Computed values

PET-OMat-S (machine-learned potential) predicts that v_{Ru}⁰ in RuBr₃ (P6₃/mcm) ((0001) biaxial strain ε = +1.2%, 24-atom cell, Br-rich limit) (remark: doubtful: it includes the strain energy of another functional's geometry) has a ΔEf of -0.42 eV. DFT-LDA gives Cu_{Au} in face-centered cubic Au (substitution level 1/27) (remark: doubtful) a density of states within about 0.4 eV of the Fermi energy of 0.336 states/eV per atom. DFT-LDA gives Mg2Hf3O8 (P63mc) (remark: doubtful: it includes the strain energy of another functional's geometry) an E_form of -3.49 eV/atom. DFT (PBE) predicts that Mg_{Al}⁰ in MgInAlO₄ (R3m) (28-atom cell, chemical potentials of the pure elements) (remark: doubtful: it includes the strain energy of another functional's geometry) has a ΔEf of 3.01 eV.